Calculated properties

With vdW-DF2, we obtain for tetragonal HgK2SiSe4 (#121) an electron band mass of 0.30 m₀.
Calculations on hexagonal CaLiP (#194) with M11-L yield an electron band mass of 0.61 m₀.